{"compound": "Cr2 Fe1 Ir6", "space_group": "Fmmm, orthorhombic", "method": "DFT-r2SCAN", "Cr 3d projected DOS at the Fermi level (states/eV per Cr atom)": 0.53, "Fe 3d projected DOS at the Fermi level (states/eV per Fe atom)": 0.54, "Ir 5d projected DOS at the Fermi level (states/eV per Ir atom)": 0.75}
{"compound": "Os1 Pa2 Si2", "space_group": "Immm, orthorhombic", "method": "DFT-r2SCAN", "Pa 6d projected DOS at the Fermi level (states/eV per Pa atom)": 0.52, "Pa 5f projected DOS at the Fermi level (states/eV per Pa atom)": 1.52, "Os 5d projected DOS at the Fermi level (states/eV per Os atom)": 0.43, "Si 3p projected DOS at the Fermi level (states/eV per Si atom)": 0.17}
{"compound": "In4 Y5 Zn1", "space_group": "P4/mmm, tetragonal", "method": "DFT-r2SCAN", "Y 4d projected DOS at the Fermi level (states/eV per Y atom)": 0.60, "Zn 3d projected DOS at the Fermi level (states/eV per Zn atom)": 0.008, "In 5s projected DOS at the Fermi level (states/eV per In atom)": 0.035, "In 5p projected DOS at the Fermi level (states/eV per In atom)": 0.16}
{"compound": "Ba2 Ir1 Si1", "space_group": "P-3m1, trigonal", "method": "DFT-r2SCAN", "Ba 5d projected DOS at the Fermi level (states/eV per Ba atom)": 0.40, "Ir 5d projected DOS at the Fermi level (states/eV per Ir atom)": 0.31, "Si 3p projected DOS at the Fermi level (states/eV per Si atom)": 0.24}
{"compound": "Ca1 Ir2 La1 Zn1", "space_group": "Imm2, orthorhombic", "method": "DFT-r2SCAN", "Ca 3d projected DOS at the Fermi level (states/eV per Ca atom)": 0.18, "La 5d projected DOS at the Fermi level (states/eV per La atom)": 0.44, "La 4f projected DOS at the Fermi level (states/eV per La atom)": 0.053, "Ir 5d projected DOS at the Fermi level (states/eV per Ir atom)": 0.30, "Zn 3d projected DOS at the Fermi level (states/eV per Zn atom)": 0.012}
{"compound": "H1 K1 Po1", "space_group": "Pm, monoclinic", "method": "r2SCAN+rVV10", "H 1s projected DOS at the Fermi level (states/eV per H atom)": 0.001, "Po 6p projected DOS at the Fermi level (states/eV per Po atom)": 1.07}
{"compound": "B1 Pt2 Sc1", "space_group": "P6_222, hexagonal", "method": "DFT-r2SCAN", "Sc 3d projected DOS at the Fermi level (states/eV per Sc atom)": 0.34, "Pt 5d projected DOS at the Fermi level (states/eV per Pt atom)": 0.058, "B 2p projected DOS at the Fermi level (states/eV per B atom)": 0.088}
{"compound": "Hf2Ta4C3As3", "space_group": "C2/c", "method": "DFT-r2SCAN", "Hf 5d projected DOS at the Fermi level (states/eV per Hf atom)": 0.25, "Ta 5d projected DOS at the Fermi level (states/eV per Ta atom)": 0.41, "C 2p projected DOS at the Fermi level (states/eV per C atom)": 0.056, "As 4s projected DOS at the Fermi level (states/eV per As atom)": 0.009, "As 4p projected DOS at the Fermi level (states/eV per As atom)": 0.078}
{"compound": "C3 Ge3 Nb2 V4", "space_group": "C2/c, monoclinic", "method": "DFT-r2SCAN", "Nb 4d projected DOS at the Fermi level (states/eV per Nb atom)": 0.52, "V 3d projected DOS at the Fermi level (states/eV per V atom)": 1.01, "Ge 4s projected DOS at the Fermi level (states/eV per Ge atom)": 0.036, "Ge 4p projected DOS at the Fermi level (states/eV per Ge atom)": 0.21, "C 2p projected DOS at the Fermi level (states/eV per C atom)": 0.073}
{"compound": "Ni20 P13 Zr6", "space_group": "P-6, hexagonal", "method": "DFT-r2SCAN", "Zr 4d projected DOS at the Fermi level (states/eV per Zr atom)": 0.63, "Ni 3d projected DOS at the Fermi level (states/eV per Ni atom)": 0.51, "P 3p projected DOS at the Fermi level (states/eV per P atom)": 0.23}
{"compound": "Co1 Fe1 Sn1 Zr1", "space_group": "F-43m, cubic", "method": "DFT-r2SCAN", "Zr 4d projected DOS at the Fermi level (states/eV per Zr atom)": 0.23, "Fe 3d projected DOS at the Fermi level (states/eV per Fe atom)": 0.47, "Co 3d projected DOS at the Fermi level (states/eV per Co atom)": 0.38, "Sn 5s projected DOS at the Fermi level (states/eV per Sn atom)": 0.009, "Sn 5p projected DOS at the Fermi level (states/eV per Sn atom)": 0.13}
{"compound": "C1 Eu2 Fe2 Ge2", "space_group": "C2/m, monoclinic", "method": "DFT-r2SCAN", "Eu 5d projected DOS at the Fermi level (states/eV per Eu atom)": 0.31, "Eu 4f projected DOS at the Fermi level (states/eV per Eu atom)": 1.15, "Fe 3d projected DOS at the Fermi level (states/eV per Fe atom)": 0.82, "Ge 4s projected DOS at the Fermi level (states/eV per Ge atom)": 0.021, "Ge 4p projected DOS at the Fermi level (states/eV per Ge atom)": 0.21, "C 2p projected DOS at the Fermi level (states/eV per C atom)": 0.13}
{"compound": "Ag5 Zn1", "space_group": "P-62m, hexagonal", "method": "DFT-r2SCAN", "Ag 4d projected DOS at the Fermi level (states/eV per Ag atom)": 0.035, "Zn 3d projected DOS at the Fermi level (states/eV per Zn atom)": 0.004}
{"compound": "Au1 Hg1 Te3 U1", "space_group": "Cmcm, orthorhombic", "method": "r2SCAN+rVV10", "Hg 5d projected DOS at the Fermi level (states/eV per Hg atom)": 0.007, "Au 5d projected DOS at the Fermi level (states/eV per Au atom)": 0.090, "U 6d projected DOS at the Fermi level (states/eV per U atom)": 0.16, "U 5f projected DOS at the Fermi level (states/eV per U atom)": 0.60, "Te 5s projected DOS at the Fermi level (states/eV per Te atom)": 0.008, "Te 5p projected DOS at the Fermi level (states/eV per Te atom)": 0.20}
{"compound": "Nb5Se2S2", "space_group": "C2/m", "method": "DFT-r2SCAN", "Nb 4d projected DOS at the Fermi level (states/eV per Nb atom)": 0.78, "Se 4p projected DOS at the Fermi level (states/eV per Se atom)": 0.13, "S 3p projected DOS at the Fermi level (states/eV per S atom)": 0.11}
{"compound": "In9 Sn1 Y2", "space_group": "P4/mmm, tetragonal", "method": "DFT-r2SCAN", "Y 4d projected DOS at the Fermi level (states/eV per Y atom)": 0.61, "In 5s projected DOS at the Fermi level (states/eV per In atom)": 0.11, "In 5p projected DOS at the Fermi level (states/eV per In atom)": 0.28, "Sn 5s projected DOS at the Fermi level (states/eV per Sn atom)": 0.073, "Sn 5p projected DOS at the Fermi level (states/eV per Sn atom)": 0.42}
{"compound": "Mn1 Ni1 S1 Te1", "space_group": "R3m, rhombohedral", "method": "r2SCAN+rVV10", "Ni 3d projected DOS at the Fermi level (states/eV per Ni atom)": 0.47, "Mn 3d projected DOS at the Fermi level (states/eV per Mn atom)": 0.28, "Te 5s projected DOS at the Fermi level (states/eV per Te atom)": 0.013, "Te 5p projected DOS at the Fermi level (states/eV per Te atom)": 0.41, "S 3p projected DOS at the Fermi level (states/eV per S atom)": 0.38}
{"compound": "Mg3 Pd4 Ti1", "space_group": "P4/mmm, tetragonal", "method": "DFT-r2SCAN", "Ti 3d projected DOS at the Fermi level (states/eV per Ti atom)": 1.67, "Pd 4d projected DOS at the Fermi level (states/eV per Pd atom)": 0.26}
{"compound": "La4 Mg3 Rh2", "space_group": "P2/m, monoclinic", "method": "DFT-r2SCAN", "La 5d projected DOS at the Fermi level (states/eV per La atom)": 0.87, "La 4f projected DOS at the Fermi level (states/eV per La atom)": 0.076, "Rh 4d projected DOS at the Fermi level (states/eV per Rh atom)": 0.21}
{"compound": "Al9 Co3 La2", "space_group": "C2/c, monoclinic", "method": "DFT-r2SCAN", "La 5d projected DOS at the Fermi level (states/eV per La atom)": 0.70, "La 4f projected DOS at the Fermi level (states/eV per La atom)": 0.069, "Co 3d projected DOS at the Fermi level (states/eV per Co atom)": 0.87, "Al 3p projected DOS at the Fermi level (states/eV per Al atom)": 0.26}
{"compound": "In1 Ni1 Pd1 Zn1", "space_group": "F-43m, cubic", "method": "DFT-r2SCAN", "Ni 3d projected DOS at the Fermi level (states/eV per Ni atom)": 0.68, "Pd 4d projected DOS at the Fermi level (states/eV per Pd atom)": 0.24, "Zn 3d projected DOS at the Fermi level (states/eV per Zn atom)": 0.009, "In 5s projected DOS at the Fermi level (states/eV per In atom)": 0.063, "In 5p projected DOS at the Fermi level (states/eV per In atom)": 0.44}
{"compound": "Ca5 Se6 Y1", "space_group": "C2/m, monoclinic", "method": "r2SCAN+rVV10", "Ca 3d projected DOS at the Fermi level (states/eV per Ca atom)": 0.27, "Y 4d projected DOS at the Fermi level (states/eV per Y atom)": 0.81, "Se 4p projected DOS at the Fermi level (states/eV per Se atom)": 0.025}
{"compound": "BaYZn2Ge2", "space_group": "P63/mmc", "method": "DFT-r2SCAN", "Ba 5d projected DOS at the Fermi level (states/eV per Ba atom)": 0.75, "Y 4d projected DOS at the Fermi level (states/eV per Y atom)": 0.79, "Zn 3d projected DOS at the Fermi level (states/eV per Zn atom)": 0.009, "Ge 4s projected DOS at the Fermi level (states/eV per Ge atom)": 0.007, "Ge 4p projected DOS at the Fermi level (states/eV per Ge atom)": 0.14}
{"compound": "As4 Ba4 Ga1", "space_group": "P4_2/nmc, tetragonal", "method": "r2SCAN+rVV10", "Ba 5d projected DOS at the Fermi level (states/eV per Ba atom)": 0.23, "Ga 4s projected DOS at the Fermi level (states/eV per Ga atom)": 0.001, "Ga 4p projected DOS at the Fermi level (states/eV per Ga atom)": 0.010, "As 4s projected DOS at the Fermi level (states/eV per As atom)": 0.007, "As 4p projected DOS at the Fermi level (states/eV per As atom)": 1.39}
{"compound": "Na3 Np2 Se6 V1", "space_group": "C2/m, monoclinic", "method": "DFT-r2SCAN", "Np 6d projected DOS at the Fermi level (states/eV per Np atom)": 0.035, "Np 5f projected DOS at the Fermi level (states/eV per Np atom)": 0.65, "V 3d projected DOS at the Fermi level (states/eV per V atom)": 0.35, "Se 4p projected DOS at the Fermi level (states/eV per Se atom)": 0.063}
{"compound": "ScZr2TiO", "space_group": "P4/mmm", "method": "DFT-r2SCAN", "Sc 3d projected DOS at the Fermi level (states/eV per Sc atom)": 0.36, "Zr 4d projected DOS at the Fermi level (states/eV per Zr atom)": 0.48, "Ti 3d projected DOS at the Fermi level (states/eV per Ti atom)": 1.02, "O 2p projected DOS at the Fermi level (states/eV per O atom)": 0.017}
{"compound": "Bi4 In3 Mg4", "space_group": "Immm, orthorhombic", "method": "r2SCAN+rVV10", "In 5s projected DOS at the Fermi level (states/eV per In atom)": 0.057, "In 5p projected DOS at the Fermi level (states/eV per In atom)": 0.49, "Bi 6s projected DOS at the Fermi level (states/eV per Bi atom)": 0.051, "Bi 6p projected DOS at the Fermi level (states/eV per Bi atom)": 0.27}
{"compound": "Ti2Ta5Nb", "space_group": "I4/mmm", "method": "DFT-r2SCAN", "Ti 3d projected DOS at the Fermi level (states/eV per Ti atom)": 1.46, "Ta 5d projected DOS at the Fermi level (states/eV per Ta atom)": 1.05, "Nb 4d projected DOS at the Fermi level (states/eV per Nb atom)": 0.90}
{"compound": "Ag8 Mn1 Se6", "space_group": "Pmn2_1, orthorhombic", "method": "DFT-r2SCAN", "Ag 4d projected DOS at the Fermi level (states/eV per Ag atom)": 0.045, "Mn 3d projected DOS at the Fermi level (states/eV per Mn atom)": 0.26, "Se 4p projected DOS at the Fermi level (states/eV per Se atom)": 0.23}
{"compound": "Ga1 O1 Sb1 Sc4", "space_group": "Cmcm, orthorhombic", "method": "DFT-r2SCAN", "Sc 3d projected DOS at the Fermi level (states/eV per Sc atom)": 0.83, "Ga 4s projected DOS at the Fermi level (states/eV per Ga atom)": 0.008, "Ga 4p projected DOS at the Fermi level (states/eV per Ga atom)": 0.28, "Sb 5s projected DOS at the Fermi level (states/eV per Sb atom)": 0.006, "Sb 5p projected DOS at the Fermi level (states/eV per Sb atom)": 0.096, "O 2p projected DOS at the Fermi level (states/eV per O atom)": 0.041}
{"compound": "Ba4 O12 Pu1 Ru3", "space_group": "R-3m, rhombohedral", "method": "r2SCAN+U", "Ba 5d projected DOS at the Fermi level (states/eV per Ba atom)": 0.016, "Pu 6d projected DOS at the Fermi level (states/eV per Pu atom)": 0.031, "Pu 5f projected DOS at the Fermi level (states/eV per Pu atom)": 0.11, "Ru 4d projected DOS at the Fermi level (states/eV per Ru atom)": 0.59, "O 2p projected DOS at the Fermi level (states/eV per O atom)": 0.061}
{"compound": "Ga2 In1 Y1", "space_group": "P4/mmm, tetragonal", "method": "DFT-r2SCAN", "Y 4d projected DOS at the Fermi level (states/eV per Y atom)": 0.44, "In 5s projected DOS at the Fermi level (states/eV per In atom)": 0.071, "In 5p projected DOS at the Fermi level (states/eV per In atom)": 0.21, "Ga 4s projected DOS at the Fermi level (states/eV per Ga atom)": 0.097, "Ga 4p projected DOS at the Fermi level (states/eV per Ga atom)": 0.25}